Calculated properties

Compound, Space group, Case, Theory, Remark, Result
hydroxylated (101) face of α-cristobalite (SiO2) bearing 4.9 Q³ silanols per nm², -, "etch step (*NH)(*O)2SiF + H2O(g) → (*NH)(*O)SiF(OH) + *OH (H2O breaking the Si-O back bond; NH in place of one of the site's O neighbours), in-plane cell area of 1.63 nm²", HSE06-D3(BJ)//r2SCAN+rVV10 with a ωB97M-V cluster correction, not checked against measurements, E_ads of the reactant (negative if bound) -0.65 eV; ΔE_rxn from isolated reactants to product 0.02 eV
nickel monosilicide, No. 62, "MnP prototype, b < a < c setting, pure shear stress on (010) along [100], other strains free to relax", r²SCAN, -, small-strain shear modulus 140 GPa
gaseous YH(NHMe)2⁺, -, "doublet, cation of: hydridobis(methylamido)yttrium", ωB97X-D3(BJ), -, Y–H distance (center to ligand) 1.951 Å; length of the shortest bond between central Y and ligand N 2.054 Å; longest Y–N distance from the central atom to a ligand 2.374 Å; θ_min(H–Y–N) 100 deg; largest ∠H–Y–N 116 deg; angle subtended at Y by two N atoms 98 deg
the gas-phase oxidative addition IrCl(CO)3 + H2 → IrH2Cl(CO)3, -, -, PW6B95-D3(BJ)//ωB97X-D3(BJ), the same calculation in ωB97M-V missed its lab check on transition metals' reaction enthalpies, enthalpy change of the reaction at 298 K -13.1 kJ mol⁻¹
copper, No. 225, "interstitial nitrogen atom paired with a substitutional sulfur atom on the copper site, supercell of 108 sites, d_pair = 3.36 Å, no host neighbors in common, CN(N–Cu) = 6", RPBE on rescaled r2SCAN geometries, not checked against measurements, binding energy (positive for attraction) 0.162 eV
4H-silicon carbide, No. 186, "vacancy on the C sublattice next to substitutional P on the Si site (V_C–P_Si), 4H polytype, charge -1, on the C site with 4 Si at 1.89 Å and the Si site with 4 C at 1.89 to 1.90 Å, atom: C with 1 P at 1.88 Å and 3 Si at 1.89 to 1.91 Å, 1.9 Å from the defect", r²SCAN, the vacancy's electrons may be shared out unevenly, ground-state q_Bader(C) -2.42 e; defect-induced change in the Bader charge on carbon 0.31 e
hydrogen interstitial (H_i) in a-In-Ga-Zn-O with In:Ga:Zn = 3:1:2, -, "168-atom cell, configuration 7, Fermi energy at the conduction band edge, ½H2 reference", HSE06 (relaxed in HSE06), a learned potential made the glass; not checked against measurements; includes a lasting rearrangement of the glass, formation energy of a hydroxyl with two nearby trapped electrons at the most stable site in charge state -1 -0.02 eV
Mg at the coincidence interface of Cu(111) with two sheets of graphene, -, "one solute atom per 0.66 nm², matched at 12:13 surface cells, rotated by 16.1°, graphene strained by -1.5% and -1.5%", r2SCAN+rVV10, "the same calculation in r2SCAN missed its lab check; an idealized interface, with no sites tried inside the graphene", "segregation-induced change in the ideal work of separation per solute atom left on the graphene side (Rice-Wang, negative = embrittling) 2.11 eV; change in the work of separation per area (solute on the graphene fracture surface) 0.51 J/m²"
bare Ru(0001), -, "reaction MoCl5 → MoCl4* + Cl* at a full inhibitor layer of bis(dimethylamino)dimethylsilane (bound by SiMe2(NMe2)2 → SiC6H17N2* + ½ H2; 1.9 per nm²), 1.57 nm² cell", r2SCAN+rVV10, "an unconfirmed saddle; the inhibitors move aside, over an unknown barrier", reacting Mo···Cl separation at the transition state 3.14 Å; reacting Cl···Ru separation at the transition state 2.52 Å
"hydroxylated α-Al2O3(0001), with 15.3 bridging OH per nm²", -, "band of the C-H stretch of CH bonded to two C (the lower in wavenumber of 2 such; 2 modes per cell) at the reacting site after the step O-H* + Hf(MeCp)2Me(OMe) → O-Hf(MeCp)2(OMe)* + CH4, 1.4 nm² cell", PBEsol, "not checked against measurements; the product may have lower forms; rough, from few k-points", per-cell infrared absorption intensity summed over x and y in the surface plane 28 km/mol
O vacancy with added N near the interface of orthorhombic Hf0.5Zr0.5O2(100) on amorphous SiO2, -, "0.7 Å deep in the o-phase Hf0.5Zr0.5O2, relative to interface 1", TASK, one site in one model; includes a wider rearrangement of the stack; the same calculation in HSE06 missed its lab check, "Fermi energy, from the orthorhombic Hf0.5Zr0.5O2 VBM, at which charge states +3 and +1 are equally stable 1.74 eV; Fermi energy, from the orthorhombic Hf0.5Zr0.5O2 VBM, at which charge states +1 and -1 are equally stable 1.93 eV"
Si2ON2, Cmc21, Ta on Si's site, r²SCAN, the spin is unsure, number of unpaired electrons (q = +1) 0.0; number of unpaired electrons (q = 0) 1; number of unpaired electrons (q = -2) 1; number of unpaired electrons (q = -3) 0.0; number of unpaired electrons (q = -4) 1
gas-phase reaction GeCl(OiPr)3 → GeCl(OiPr)2 + OiPr, -, -, r2SCAN-D4//PBE0-D3(BJ), not checked against measurements, BDE at 298 K 348.8 kJ mol⁻¹
single W adatom on free-standing pristine monolayer 1H-WSe2 under 4% biaxial tensile strain, -, -, r2SCAN+rVV10, this method missed its lab check, "binding energy at the most stable site, relative to the free atom (positive = bound) 5.13 eV; relative energy of the deepest site (zero: W atom in its bulk) 3.23 eV"
interstitial N in the coincidence interface between Ta-terminated WC-type TaN(0001) and Si-terminated NiSi2(111), -, "most stable site, solute coverage 1 atom per 0.88 nm², 7:12 coincidence cell, 10.9° rotation, TaN strained -1% and -1%", r²SCAN, "an idealized interface, with no sites tried inside the TaN", closest N-Si separation at the solute atom 1.74 Å; closest N-Ni separation at the solute atom 2.03 Å; closest N-Ta separation at the solute atom 2.04 Å; Bader charge of the N solute -1.91 e; volume of the Voronoi polyhedron around the N solute 10.1 Å3
Mg-Si co-doped wurtzite AlN with 8.33% Mg and 8.33% Si on the cation sites, -, "fully relaxed Al40Mg4Si4N48 supercell, one special quasi-random structure", HSE06, the same calculation in r2SCAN+rVV10 missed its lab check, k_t² 7.1 %